First-principles data

We ran DFT-HSE06 on the (10-10) surface of CsMgI3 (space group P63/mmc) (21.1 Å film) and found that its mean distance to the nearest neighbour is 3.140 Å, its distance between the film's outermost nuclei is 19.07 Å and its shortest distance between two atoms is 2.880 Å.

When the (0 1 0) facet of La-Y-Ir-Ga compound LaYIrGa (space group #38) (10.4 Å film) is calculated with HISS, the work function is 2.91 eV.

When the Pd-Au compound PdAu3 (space group #194) is calculated with AM05 (remark: doubtful), the density of states within about 0.4 eV of the Fermi level is 0.392 states/eV per atom.

We ran OFR2 on the (0 0 1) facet of Au-Ag compound AuAg (space group #51) (20.0 Å film) and found that its work function is 4.88 eV.

We ran DFT-HSE06 on In_Cd (next to 3 S and 1 Se) in ordered Cd0.4Zn0.6S0.2Se0.8 (space group #160) (1 in 8) and found that its substitution energy is 1.36 eV.

When ordered In0.4Ga0.4Al0.2N (1 0 0) (space group #5) (11.1 Å film) is calculated with MS1, the electron affinity is 3.60 eV.

When Ru_Hf in CdI2-type HfSe2 (25% Ru) is calculated with DFT-r2SCAN, the net spin moment of the cell is 1.905 μB and the largest spin moment on one atom is 1.158 μB.

When the (0 1 0) facet of nickel germanide Ni5Ge (space group #65) (5.2 Å film) is calculated with DFT-r2SCAN (remark: doubtful: it includes the strain energy of another functional's geometry), the surface energy is 2.56 J/m2.